monoclinic ZrO2 [P2_1/c], Zr-site Sc (Sc_Zr), charge 0, spin 1/2, about C1 symmetry, nucleus: Zr with 7 O at 2.04 to 2.24 Å, 2.17 Å from the atom with the most spin by PBEsol on HSE06 geometries (remark: a lower, rearranged state exists; the isotropic part is numerically unsure by about 3 MHz; the isotropic part lacks core polarization) -> isotropic component of the ⁹¹Zr hyperfine tensor 7.42 MHz